DFT results

When zinc disulfide (space group No. 205) is calculated with GGA-PBE, the E_form is -0.37 eV atom⁻¹.
When Br6Cs3La (space group No. 14) is calculated with r²SCAN, the magnetic moment is 0.00 μB/atom.
In experiments on HgPd (P4/mmm), the density is 15.03 g/cm³ (potarite). We ran r²SCAN on potarite (HgPd) (space group No. 123) and found that its mass per unit volume is 14.57 g cm⁻³, its energy relative to competing phases is -24 meV per atom, its cohesive energy per atom is 2.51 eV atom⁻¹ and its total DOS at the Fermi energy is 0.25 per eV per atom.
We ran r2SCAN+U on Cr3Fe3O8 (space group No. 12) and found that its V/N is 10.7 Å^3/atom.
When BeNi9Ta2 (space group No. 164) is calculated with GGA-PBEsol, the mass per unit volume is 11.08 g cm⁻³ and the total DOS at the Fermi energy is 0.12 per eV per atom.
We ran an optimally tuned hybrid with spin-orbit coupling on Cl6Cs2Th (space group No. 225) and found that its computed E_gap is 8.57 eV.
When CrLi2O4Tc (space group No. 8) is calculated with r2SCAN+rVV10, the mass per unit volume is 5.34 g cm⁻³, the energy relative to competing phases is 92 meV per atom and the cohesive energy per atom is 5.20 eV atom⁻¹.
We ran r2SCAN+U on MnCr2O7 (space group R-3) and found that its E_form is -1.75 eV atom⁻¹.